DFT results

crystal; case; theory; remark; formation energy (against NH3(g) and H2(g)) [eV]; change in adsorption energy from the clean surface (positive if weaker) [eV]
NH2 adsorbed on Ru(0001) precovered with 2.0 CH2CHCHCH2 per nm²; 1.02 nm² cell; r2SCAN+rVV10//rev-vdW-DF2; the same calculation in rev-vdW-DF2 missed its lab check on clean surfaces; -0.65; 0.17